First-principles data

crystal, symmetry, theory, second-order elastic constant C44 [GPa]
In3Al2P4As, R3m, PET-OMat-S (machine-learned potential), 30.22
ordered Ta0.5Nb0.5N, P-6m2, SevenNet-0 (machine-learned potential), 142.9